DFT results

1. monoclinic BaH₄O₂Br₂ (C2/c), (001) slab, 15.2-Å-thick slab: PBEsol EA 2.08 eV
2. N₂S₃Cl₂, Br replacing S (site 3 of 3) in a sheet, 1/15 substitution: r²SCAN+D4 (remark: doubtful) EA 5.09 eV
3. rhombohedral Pb₄GeTe₅ (R3̄m), (112̄0) slab, 8.9-Å-thick slab: PBEsol EA 4.00 eV
4. VPt2SSe5, sheet: HSE06 (remark: doubtful) EA 4.76 eV
5. Al5As3Sb2 (Imm2), (100) surface, 8.3 Å film: SCAN EA 4.12 eV
6. In3AlAs4 (P3m1), (11-20) surface, 10.5 Å film: HISS EA 3.77 eV
7. rhombohedral InAl₃As₃Sb (R3m), (112̄0) slab, 6.3-Å-thick slab: PBEsol EA 4.95 eV
8. tetragonal K₂MgSnTe₄ (I4̄2m), (100) slab, 12.8-Å-thick slab: PBEsol+D3(BJ) EA 4.23 eV
9. trigonal CdI₂ (P3̄m1), two-dimensional structure, 1L nanosheet: mBEEF EA 3.91 eV
10. tetragonal Cs₂PbCl₂Br₂ (I4/mmm), (100) slab, 11.2-Å-thick slab: r2SCAN EA 2.13 eV
11. trigonal RbMgCrF₆ (P312), (112̄0) slab, 10.5-Å-thick slab: PBEsol EA 4.54 eV
12. orthorhombic MgHN (Ama2), (110) slab, 3.5-Å-thick slab: HISS EA 1.94 eV
13. rhombohedral In₃Ga₂P₂Sb₃ (R3m), (112̄0) slab, 6.5-Å-thick slab: PBEsol EA 4.62 eV
14. orthorhombic CoAl₂TeO₈ (Cmmm), (010) slab, 9.5-Å-thick slab: HSE12s EA 8.09 eV
15. tetragonal Sr₂HfSnO₆ (I4/m), (100) slab, 8.5-Å-thick slab: LDA EA 3.64 eV
16. orthorhombic KLiBr₂ (Cmcm), (010) slab, 21.7-Å-thick slab: r2SCAN EA 2.08 eV